Computed values

CCSD(T)//PBE0-D3(BJ) run on gas-phase reaction BiH2(NH2) → BiH + NH3 (remark: not checked against measurements; the products need a change of spin) finished: activation enthalpy at 298 K (one step) = 150.5 kJ/mol
ωB97M-V/SMD//B3LYP-D4 run on wet chemical oxidation of the Si-Ge bond in SiGe (cluster model SiH₂(OH)-Ge(GeH₃)₃) by aqueous H₂O₂, 3 extra explicit H2O, [etchant] = 1 M, multistep oxidation pathway (remark: this method missed its lab check) finished: electronic energy of the product complex relative to the separated reactants = -490.4 kJ/mol
harmonic transition-state theory on optB88-vdW//rev-vdW-DF2 run on the reaction cyclo[CH2CH2CH2CH2CHCH]* → cyclo[CH2CH2CH2CHCHCH]* + H* on Al-terminated γ-TiAl(110) (remark: the same calculation in rev-vdW-DF2 missed its lab check on barriers) finished: log10 of the forward rate constant in s⁻¹ (200 °C) = 1.1, log10 of the forward rate constant in s⁻¹ (300 °C) = 3.1, log10 of the forward rate constant in s⁻¹ (400 °C) = 4.5, log10 of the backward rate constant in s⁻¹ (300 °C, per site at unit coverages) = 2.0, log10 of the reaction probability per collision from the gas (300 °C) = -7.6
r²SCAN+rVV10//rev-vdW-DF2 run on CH₃CH₂CHCH₂* on Ir(211) (remark: the same calculation in rev-vdW-DF2 missed its lab check) finished: adsorption energy (negative if bound) = -2.44 eV, formation energy (against CH4(g) and H2(g)) = 1.45 eV
r²SCAN-D4/SMD//B3LYP-D4 with 12 explicit outer waters run on formation of [CeF₆]³⁻ and H₂O from [CeF₅(H₂O)]²⁻ and F⁻ in aqueous solution (remark: the same calculation in ωB97M-V/SMD missed its lab check; the method's mean absolute error on like measurements is 1.9 log units; Ce's f orbital was held fixed, which can move it by several kJ/mol) finished: log10 of the binding constant at 25 °C = 0.6
r²SCAN with semicore states run on InGaZnO₄ (amorphous, low density, 5.53 g/cm³), In atom (bonded to 5 O at 2.06 to 2.36 Å), quenched structure 8, no defects (remark: such values missed their lab check, which had only other elements; a learned potential made the glass) finished: quadrupole coupling C_Q of ¹¹⁵In = 515 MHz
r²SCAN ΔSCF on r²SCAN+rVV10 geometries run on clean AlN(101̄0) surface, surface N atom (bonded to 3 Al, and to W of the adsorbate; 0.1 Å above the adsorbate-free surface's top heavy atom) beside intact adsorbed WF6, adsorbed at an areal density of 1.08/nm² (remark: its lab check passed, but had no case like this; partly dissociated, with a bond stretched by over 18%; at best metastable, as a reacted form is lower; less sure, as electrons probably drifted into a level that the hole pulls down) finished: core-level N 1s binding energy (from the vacuum level of the adsorbate-free surface, calibrated to one measured line) = 402.81 eV, core-level N 1s binding-energy shift (relative to the substrate's own line) = 1.70 eV, final-state (screening) part of the N 1s shift (relative to the substrate's own line) = -0.25 eV
HSE06+D3(BJ)//r²SCAN+rVV10 run on Ir_4/ZnO(101̄0) (wurtzite, bare surface), minimum-energy configuration found, non-reacted with the surface (remark: the same calculation in r2SCAN+rVV10 missed its lab check; rests on an intact structure that is metastable against reacting with the surface; the flat form isn't level) finished: binding energy per atom against isolated adatoms (positive if bound) = 1.85 eV, binding energy per atom against free atoms (positive if bound) = 4.35 eV, energy to split into adsorbed clusters of 2 and 2 atoms = 2.76 eV
PBEsol ΔSCF on r²SCAN+rVV10 geometries run on clean Ru(0001) surface, Si atom (in SiH; bonded to H, and to 3 Ru of the surface) of reacted SiH3 (split into SiH (on Ru) and 2 × H (on Ru)), adsorbed at an areal density of 0.99/nm² (remark: not checked against measurements; other products may be lower) finished: core-level Si 2p3/2 binding-energy shift (relative to Si bonded to 4 H in gaseous SiH4, after adding the adsorbate-free surface's work function) = -2.92 eV
r²SCAN+rVV10 run on rhodium cluster (n = 2) on a bare ZrN(100) substrate, minimum-energy configuration found, non-reacted with the surface (remark: this method missed its lab check) finished: binding energy per atom against isolated adatoms (positive if bound) = 0.30 eV, energy to detach one atom as an isolated adatom = 0.60 eV, energy per atom relative to the bulk metal = 0.93 eV, binding energy per atom against free atoms (positive if bound) = 4.86 eV
HSE06 on r²SCAN+rVV10 geometries run on tetragonal (P42/nmc) Hf0.5Zr0.5O2 with Mg on 3.12% of the cation sites and compensating vacancies on 1.56% of the O sites, stress-free, one quasi-random Zr16Hf15MgO63 cell (remark: not checked against measurements) finished: highest filled level relative to the polar Pca21 phase's (aligned at the anions) = -0.10 eV, lowest empty level relative to the polar Pca21 phase's (aligned at the anions) = 0.41 eV
r²SCAN+rVV10 run on clean Mo(110) surface, reaction CF3COOH → C2OF3* + O* + H* (in which further bonds part too), 1.12 nm² surface unit cell (remark: this method missed its lab check on barriers) finished: activation barrier (from the adsorbed state) = 0.65 eV, transition-state energy (relative to the separated reactants) = -1.74 eV